According to MS-PBEl, Sb substituting for Si (next to 3 Co, 5 Hf and 1 Si) in Hf3CoSi3 (space group C2/m) (5.56% Sb) (remark: doubtful: the average over energy may be far from the value at the Fermi level itself, and can even change the other way) has a near-Fermi-level density of states (DOS, window half-width ≈ 0.4 eV) of 0.505 states/eV per atom.